First-principles data

monoclinic Mo2O7Zn [P21] | r2SCAN meta-GGA (remark: signs depend on the cell's orientation) | r22^el: -1.06 pm/V | r52^el: 0.26 pm/V | r12^el: -0.03 pm/V | r61^el: -0.02 pm/V | r32^el: 0.19 pm/V | r43^el: 0.22 pm/V
tetragonal O6RhSbSn [P42nm], at 300 K | r2SCAN meta-GGA | third-order anharmonic force in classically sampled thermal configurations as a percent of the harmonic force: 13 | percent 4-phonon contribution to τ⁻¹ of heat-carrying phonons: 5 | coherence contribution to lattice thermal conductivity in percent: 1